orthorhombic bismuth orthoborate [Pnma, #62] by r2SCAN => formation energy -1.95 eV per atom
rock-salt scandium monocarbide, (311) facet, alternative slab cut by PBE => surface energy 0.77 J/m²
K7GdO5 [P1] by r2SCAN => formation energy -1.67 eV per atom
GdSBr [R-3m] by r2SCAN+rVV10 => formation energy -2.22 eV per atom
L21 InAu₂La, (331) facet by PBE => surface energy 0.79 J/m²
Bf-titanium monoboride, nonmagnetic calculation by r2SCAN+rVV10 => formation energy -0.90 eV per atom; vs experiment: TiB (Pnma): formation enthalpy = -160 kJ/mol (298 K)
strained GaInSb₂ with ε = −2% by HSE with spin-orbit coupling, exact exchange interpolated by composition => height of the lowest X or L valley 0.227 eV
CdI2-type hafnium ditelluride by r2SCAN+D4 => volume 31.5 Å³ per atom
orthorhombic TlBiO₈N₂ [I2₁2₁2₁, #24] by HSE06 => computed band gap 2.71 eV
C15 Ni₂Gd by r2SCAN => volume 15.2 Å³ per atom
rhombohedral Pb₂Th₃C₂ [R-3m, #166] by the learned potential PET-MAD, at its own relaxed structure and not DFT's => volume in a learned potential, at its own relaxed structure 24.27 Å³ per atom, formation energy in a learned potential, at its own relaxed structures -0.391 eV per atom, energy above rivals in a learned potential, at its own relaxed structures 127 meV per atom
cubic PtSrSi [P2₁3, #198], (110) facet by r2SCAN => work function 2.45 eV
carbon in −2%-strained Al₃₃Ga₁₃B₂N₄₈ by HSE (32% exact exchange) with Kumagai-Oba charge correction => (+/−) depth 1.03 eV, optical ionisation energy 2.65 eV
trigonal Ni₃₁Si₁₂ [P321, #150], (0001) facet by learned potential, on a structure that it relaxed and DFT didn't => adsorption energy of C by a learned potential, on a structure that it relaxed and DFT didn't 2.21 eV, adsorption energy of O by a learned potential, on a structure that it relaxed and DFT didn't -0.22 eV, adsorption energy of C less that of O by a learned potential, on a structure that it relaxed and DFT didn't 2.42 eV
CF₃/P-modified Ge(111) (θ_CF₃ = 2/3, θ_P = 1/3) by HSE06 => ionisation potential 6.28 eV, electron affinity 5.53 eV
rhombohedral sodium hexachlorozirconate [R-3, #148] by r2SCAN+rVV10 => formation energy -2.18 eV per atom; vs experiment: Na2ZrCl6 (P-3m1): formation enthalpy = -1835 kJ/mol (298 K)
TbScAl4 [R-3m] by r2SCAN (remark: 4f moments left out) => magnetic moment 0.00 μB per atom
tetragonal ThLaTlN₂ [I4mm, #107] by r2SCAN => magnetic moment 0.00 μB per atom
tetragonal AuNa₂ [I4/mcm, #140], (100) facet by PBE => surface energy 0.38 J/m²
rhombohedral WPrN₃ [R3c, #161] by HSE06 (remark: 4f levels left out) => computed band gap 2.19 eV
W Σ5(210) STGB with B–N co-segregation by VASP (PBEsol) => boundary energy -3.38 J/m², work of separation 6.27 J/m², boundary expansion 0.664 Å
hexagonal BeTaB₄ [P6/mmm, #191] by PBE => formation energy -0.24 eV per atom
rhombohedral calcium cyanamide [R-3m, #166] by HSE06 => magnetic moment 0.00 μB per atom
GaN with the Si–Ge pair defect by HSE06 level and multiphonon plus radiative capture, with detailed balance => DLTS peak temperature 990 K
rhombohedral Nb₂CuLiS₄ [R-3m, #166] by r2SCAN => density 5.08 g/cm³, cohesive energy 4.94 eV/atom
tetragonal Ni₂CsP₂ [I4/mmm, #139] by r2SCAN+rVV10 => magnetic moment 0.00 μB per atom
Te–Ga complex in a silicon layer with a thickness of 2 µm and a doping concentration of 1×10^15 cm^-3 by drift-diffusion with capture rates from HSE06-corrected PBE levels and PBE couplings => log10 of the dark current -22.2 A/cm²
CuCrO4 [I-4] by r2SCAN+U => density 3.53 g/cm³
monoclinic Ni₂ZrY [P2₁/m, #11] by r2SCAN => formation energy -0.40 eV per atom
cubic RhBa₂ [Fm-3m, #225] by r2SCAN+rVV10 => density 6.08 g/cm³, energy above competing phases 24 meV/atom, cohesive energy 3.59 eV/atom, states at Fermi level 0.85 per eV per atom
hexagonal PtRaP [P-6m2, #187] by r2SCAN => formation energy -1.04 eV per atom
orthorhombic SnICl [Pnma, #62] by r2SCAN+rVV10 => computed band gap 2.72 eV